Calculated properties

r²SCAN+rVV10 with the gap of HSE06, with independent particles predicts that BeB₁₀C₄ [C2, monoclinic] has a highest principal long-wave refractive index of 2.76 and an energy of the single oscillator that stands for its dispersion of 6.8 eV.

r²SCAN+rVV10 predicts that Al₇Sb₉ [R3m, rhombohedral] has a density of 4.51 g/cm³ and a cohesive energy of 3.31 eV/atom.